{"compound": "orthorhombic Ti13Si3", "space_group": "Pmm2, orthorhombic", "system": "As dopant on a Si site (site 3 of 3), 1 out of 6", "method": "r²SCAN+SOC", "near-Fermi-level density of states (DOS, window half-width ≈ 0.4 eV) [states/eV per atom]": 1.019}
{"compound": "cubic UTl3", "space_group": "Pm-3m, cubic", "system": "La dopant on a U site, 1 out of 8", "method": "HSE06", "near-Fermi-level density of states (DOS, window half-width ≈ 0.4 eV) [states/eV per atom]": 0.397, "spin polarisation of the electronic states near the Fermi level [%]": 3.94, "total spin magnetic moment of the cell [Bohr magnetons]": 3.344, "maximum site-projected spin moment [Bohr magnetons]": 2.838}
{"compound": "orthorhombic ZnVAlO4", "space_group": "Imma, orthorhombic", "method": "r2SCAN", "near-Fermi-level density of states (DOS, window half-width ≈ 0.4 eV) [states/eV per atom]": 0.193, "spin polarisation of the electronic states near the Fermi level [%]": 100, "maximum site-projected spin moment [Bohr magnetons]": 1.643}
{"compound": "orthorhombic NbW3S2Se6", "space_group": "Imm2, orthorhombic", "system": "neutral missing Se atom (site 3 of 3), supercell of 24 atoms", "method": "GFN1-xTB (tight binding)", "near-Fermi-level density of states (DOS, window half-width ≈ 0.4 eV) [states/eV per atom]": 0.347}
{"compound": "Sc3GaO", "space_group": "Pmmm", "method": "BEEF-vdW", "near-Fermi-level density of states (DOS, window half-width ≈ 0.4 eV) [states/eV per atom]": 0.601}
{"compound": "trigonal GaAl2N2As", "space_group": "P3m1, trigonal", "system": "neutral missing N atom (site 1 of 4), supercell of 48 atoms", "method": "r2SCAN", "near-Fermi-level density of states (DOS, window half-width ≈ 0.4 eV) [states/eV per atom]": 0.128}
{"compound": "α-Ta2C", "space_group": "P-3m1", "system": "Al substituting for Ta, 1 in 18", "method": "r2SCAN", "near-Fermi-level density of states (DOS, window half-width ≈ 0.4 eV) [states/eV per atom]": 0.261}
{"compound": "monoclinic V10Mo", "space_group": "C2/m, monoclinic", "method": "r²SCAN+D3(BJ)-ATM", "near-Fermi-level density of states (DOS, window half-width ≈ 0.4 eV) [states/eV per atom]": 1.425}
{"compound": "cubic Sr2ZrAlO6", "space_group": "Fm-3m, cubic", "system": "Mo dopant on a Zr site, 1 out of 4", "method": "rev-vdW-DF2", "near-Fermi-level density of states (DOS, window half-width ≈ 0.4 eV) [states/eV per atom]": 0.317}
{"compound": "hexagonal La2PdSi3", "space_group": "P6/mmm, hexagonal", "system": "Pb dopant on a Si site, 1 out of 12", "method": "r²SCAN+rVV10+SOC", "near-Fermi-level density of states (DOS, window half-width ≈ 0.4 eV) [states/eV per atom]": 0.410}
{"compound": "Sb4SeTe5", "space_group": "Imm2", "system": "neutral Se-on-Te antisite (site 4 of 5), 30-atom cell", "method": "SCAN", "remark": "doubtful: the cells may differ in a second way, such as a distortion that only some of them made, so their differences needn't come from the stated change", "near-Fermi-level density of states (DOS, window half-width ≈ 0.4 eV) [states/eV per atom]": 0.513}
{"compound": "triclinic Y6As2SbBi3", "space_group": "P-1, triclinic", "system": "neutral missing Y atom (next to 3 As and 3 Bi), supercell of 36 atoms", "method": "r²SCAN+D3(BJ)", "near-Fermi-level density of states (DOS, window half-width ≈ 0.4 eV) [states/eV per atom]": 0.250}
{"compound": "SnCo3Ge2", "space_group": "P6/mmm", "system": "neutral Ge vacancy, 36-atom cell", "method": "SOGGA", "near-Fermi-level density of states (DOS, window half-width ≈ 0.4 eV) [states/eV per atom]": 0.832}
{"compound": "rhombohedral MgHf2C", "space_group": "R-3m, rhombohedral", "system": "Si dopant on a C site, 1 out of 13", "method": "HSE06", "near-Fermi-level density of states (DOS, window half-width ≈ 0.4 eV) [states/eV per atom]": 0.359}
{"compound": "Nb5Au", "space_group": "Cmmm", "method": "LDA", "near-Fermi-level density of states (DOS, window half-width ≈ 0.4 eV) [states/eV per atom]": 0.944}
{"compound": "BaSb3", "space_group": "C2/m", "system": "Bi substituting for Sb (3-fold site), 1 in 24", "method": "r²SCAN+SOC", "near-Fermi-level density of states (DOS, window half-width ≈ 0.4 eV) [states/eV per atom]": 0.169}
{"compound": "triclinic Ta2Mo13", "space_group": "P-1, triclinic", "system": "neutral missing Mo atom (site 4 of 7), supercell of 30 atoms", "method": "PBEsol", "near-Fermi-level density of states (DOS, window half-width ≈ 0.4 eV) [states/eV per atom]": 0.628}
{"compound": "rock-salt zirconium nitride", "system": "Ru dopant on a Zr site, doped with 3.7% ruthenium", "method": "rev-vdW-DF2", "near-Fermi-level density of states (DOS, window half-width ≈ 0.4 eV) [states/eV per atom]": 0.351}
{"compound": "tetragonal LaPdAuSn2", "space_group": "P4/nmm, tetragonal", "method": "PBEsol", "near-Fermi-level density of states (DOS, window half-width ≈ 0.4 eV) [states/eV per atom]": 0.425}
{"compound": "cubic NbCo7", "space_group": "Fm-3m, cubic", "system": "Ti dopant on a Nb site, 1 out of 4", "method": "r2SCAN", "remark": "doubtful", "near-Fermi-level density of states (DOS, window half-width ≈ 0.4 eV) [states/eV per atom]": 0.760, "spin polarisation of the electronic states near the Fermi level [%]": -60.98, "total spin magnetic moment of the cell [Bohr magnetons]": 39.56, "maximum site-projected spin moment [Bohr magnetons]": 2.072}
{"compound": "hexagonal Au2InSn3", "space_group": "P-6m2, hexagonal", "method": "LDA", "near-Fermi-level density of states (DOS, window half-width ≈ 0.4 eV) [states/eV per atom]": 0.449}
{"compound": "9R-barium ruthenate", "space_group": "R-3m, rhombohedral", "system": "F dopant on an O site (site 2 of 2), 1 out of 18", "method": "HSE03", "remark": "doubtful: the cell isn't fully relaxed", "near-Fermi-level density of states (DOS, window half-width ≈ 0.4 eV) [states/eV per atom]": 0.326}
{"compound": "CaY2AlO", "space_group": "P4/mmm", "method": "LDA", "near-Fermi-level density of states (DOS, window half-width ≈ 0.4 eV) [states/eV per atom]": 0.406, "Voigt–Reuss–Hill shear modulus [GPa]": 60.13, "VRH Young's modulus [GPa]": 146.2, "C11 [GPa]": 176.5, "C12 [GPa]": 52.58, "C13 [GPa]": 40.58}
{"compound": "orthorhombic Sc5Pd2As", "space_group": "Fmmm, orthorhombic", "system": "neutral missing Pd atom, supercell of 32 atoms", "method": "r²SCAN+SOC", "near-Fermi-level density of states (DOS, window half-width ≈ 0.4 eV) [states/eV per atom]": 0.887}
{"compound": "monoclinic Pt3SSe3Te2", "space_group": "Cm, monoclinic", "method": "r²SCAN+D3(BJ)-ATM", "near-Fermi-level density of states (DOS, window half-width ≈ 0.4 eV) [states/eV per atom]": 0.217}
{"compound": "MgSc3S", "space_group": "Pm-3m", "system": "Se substituting for S, 12.5% Se", "method": "r2SCAN", "near-Fermi-level density of states (DOS, window half-width ≈ 0.4 eV) [states/eV per atom]": 0.786}
{"compound": "Ca2ZnNSb", "space_group": "P4/mmm", "system": "neutral Ca vacancy, 30-atom cell", "method": "PBEsol", "near-Fermi-level density of states (DOS, window half-width ≈ 0.4 eV) [states/eV per atom]": 0.210}
{"compound": "NiAl2O4", "space_group": "I41/amd", "system": "V substituting for Al, 1 in 8", "method": "LDA", "remark": "doubtful", "near-Fermi-level density of states (DOS, window half-width ≈ 0.4 eV) [states/eV per atom]": 0.503, "spin polarisation of the electronic states near the Fermi level [%]": -99.63, "total spin magnetic moment of the cell [Bohr magnetons]": 6, "maximum site-projected spin moment [Bohr magnetons]": 1.494}
{"compound": "La2ScAg", "space_group": "P4mm", "system": "neutral Ag vacancy, 32-atom cell", "method": "r2SCAN", "near-Fermi-level density of states (DOS, window half-width ≈ 0.4 eV) [states/eV per atom]": 1.387}
{"compound": "Cr2B", "space_group": "I4/mcm", "system": "O substituting for B, 12.5% O", "method": "PBEsol", "near-Fermi-level density of states (DOS, window half-width ≈ 0.4 eV) [states/eV per atom]": 0.869}
{"compound": "Sr2Cu3O5", "space_group": "Cmmm", "system": "S substituting for O (site 2 of 3), 1 in 20", "method": "PBEsol", "near-Fermi-level density of states (DOS, window half-width ≈ 0.4 eV) [states/eV per atom]": 0.282}
{"compound": "triclinic Sn2Si5C6Ge", "space_group": "P1, triclinic", "system": "neutral antisite Ge on the Si sublattice (site 3 of 5), supercell of 28 atoms", "method": "HSE06", "near-Fermi-level density of states (DOS, window half-width ≈ 0.4 eV) [states/eV per atom]": 0.083}